Calculated properties

* 4H-silicon carbide in #186, Ga_C center, 4H structure, h site of the C sublattice, defect charge -1, scattering by free carriers omitted, mean over directions: PBEsol (partly with r²SCAN force constants) + T-matrix and Boltzmann transport (remark: the same calculation in r2SCAN missed its lab check on dopants that give free carriers; the defect's scattering is probably a little low) phonon thermal conductivity at 300 K and a defect density of 1 × 10¹⁷ cm⁻³ 421 W/m-K, kL (300 K, defect conc. 1e18 cm⁻³) 394 W/m-K, κ_lat(300 K) at a defect concentration of 1×10¹⁹ cm⁻³ 302 W/m-K, lattice thermal conductivity at 300 K for a defect concentration of 1 × 10²⁰ cm⁻³ 161 W/m-K